When orthorhombic RbCu2TaTe4 (space group Ama2) is calculated with r2SCAN, the heat of formation is -0.6 eV per atom.
When zinc-blende GaAs is calculated with r²SCAN+rVV10, the heat of formation is -0.4 eV per atom. Experiment gives it a formation enthalpy of -71 kJ/mol (298 K).